Simulation summary

1. Au4Ag4GaSn (space group C2, no. 5): HSE density of states N(E) averaged over approximately E_F ± 0.4 eV 0.235 states/eV per atom, alloy formation enthalpy from the C2/c parent compounds Au2Ag2Ga and Au2Ag2Sn 5.948 meV per atom